Calculated properties

* hexagonal TaWSe4 (No. 187), Nb_Ta defect, sublattice concentration 1/4: PBE+D3(BJ) DOS near E_F (about ±0.4 eV) 0.366 states/eV per atom
* Ta3NbC2S4, ultrathin sheet: GGA-PBEsol DOS near E_F (about ±0.4 eV) 0.255 states/eV per atom, ΔE_mix vs. isostructural 2D Nb2CS2 and 2D Ta2CS2 -1.988 meV per atom
* orthorhombic TiCu (No. 38), Zr_Ti defect (site 3 of 3), 5.56% Zr-doped: GGA-PBE DOS near E_F (about ±0.4 eV) 1.011 states/eV per atom
* tetragonal MoH (No. 131), F_H defect, 12.5% F-doped: GGA-PBE DOS near E_F (about ±0.4 eV) 0.486 states/eV per atom
* tetragonal HfWZr4Ti2N8 (No. 139): GGA-PBE DOS near E_F (about ±0.4 eV) 0.406 states/eV per atom, HfZr2TiN4–WZr2TiN4 mixing energy (P4/mmm endmembers as reference) -18.32 meV per atom
* A15 Mo3Os, neutral O_i defect, 32 atoms per supercell: r²SCAN+D3(BJ)-ATM DOS near E_F (about ±0.4 eV) 0.842 states/eV per atom
* tetragonal HfTiN2 (No. 123), Na_Hf defect, sublattice concentration 1/8: r²SCAN DOS near E_F (about ±0.4 eV) 0.380 states/eV per atom
* VW4Ge3Si7 (Cm), neutral Si vacancy (site 3 of 7), 30-atom cell: r²SCAN DOS near E_F (about ±0.4 eV) 0.368 states/eV per atom
* α-calcium: vdW-DF-cx DOS near E_F (about ±0.4 eV) 1.089 states/eV per atom, ħω_p (directional average) 4.527 eV, ρ_0λ averaged over transport directions 11.22 10⁻¹⁶ Ω m²
* orthorhombic Ti2Pt2GeSi (No. 31), Al_Si defect, sublattice concentration 1/4: GGA-PBEsol DOS near E_F (about ±0.4 eV) 0.524 states/eV per atom
* orthorhombic Ti4CS (No. 22): LDA DOS near E_F (about ±0.4 eV) 0.652 states/eV per atom
* hexagonal NbWSe4 (No. 187), neutral H_i defect, 24 atoms per supercell: LDA DOS near E_F (about ±0.4 eV) 0.307 states/eV per atom
* trigonal Nb2WCN2 (No. 156): GGA-PBE DOS near E_F (about ±0.4 eV) 0.173 states/eV per atom
* trigonal WVS2Se2 (No. 156), P_S defect (next to 3 W), sublattice concentration 1/8: rev-vdW-DF2 DOS near E_F (about ±0.4 eV) 0.435 states/eV per atom, spin polarization near the Fermi level -13.84 %, total spin magnetic moment of the cell 2.959 μ_B, maximum spin magnetic moment on a single atom 0.705 μ_B
* TaVN2 (Cm), C substituting for N (site 2 of 6), 16.7% C: revPBE DOS near E_F (about ±0.4 eV) 0.183 states/eV per atom
* B1 titanium carbide: LDA DOS near E_F (about ±0.4 eV) 0.155 states/eV per atom, shear modulus (VRH average) 203.0 GPa, E_Hill 494.2 GPa, stiffness matrix element C11 598.2 GPa, stiffness matrix element C12 137.6 GPa, stiffness matrix element C44 186.7 GPa; vs measured: shear modulus = 182 GPa (cubic, polycrystal, 293 K, isotropic average from single-crystal data), Young's modulus = 451 GPa (fcc), C11 = 500 GPa (cubic, single crystal, 298 K), C12 = 113 GPa (NaCl structure), C44 = 178 GPa (single crystal, 298 K)
* trigonal PtSTe (No. 164): PBE+D3(BJ) DOS near E_F (about ±0.4 eV) 0.420 states/eV per atom
* trigonal Hf3SnSe8 (No. 164), neutral V_Se defect (next to 3 Hf), 36 atoms per supercell: r²SCAN+D3(BJ) DOS near E_F (about ±0.4 eV) 0.122 states/eV per atom
* tetragonal tantalum carbide (No. 139), -1.6% biaxial strain in the (001) plane: GGA-PBE DOS near E_F (about ±0.4 eV) 0.308 states/eV per atom
* A15 Nb3Sn (Pm-3n), Zn substituting for Sn, 25% Zn: LDA DOS near E_F (about ±0.4 eV) 1.262 states/eV per atom
* cubic LiRh2As (No. 225), Ag_Rh defect, sublattice concentration 1/16: GGA-PBEsol DOS near E_F (about ±0.4 eV) 0.541 states/eV per atom
* orthorhombic FeCoB (No. 69), Mn_Fe defect, sublattice concentration 1/12: GGA-PBEsol DOS near E_F (about ±0.4 eV) 0.880 states/eV per atom, spin polarization near the Fermi level -23.73 %, total spin magnetic moment of the cell 31.69 μ_B, maximum spin magnetic moment on a single atom 1.788 μ_B
* cubic NaCu2 (No. 227), Cd_Cu defect, sublattice concentration 1/16: AM05 DOS near E_F (about ±0.4 eV) 0.283 states/eV per atom
* tetragonal niobium monohydride (No. 139), Sb_Nb defect, sublattice concentration 1/16: r²SCAN DOS near E_F (about ±0.4 eV) 0.464 states/eV per atom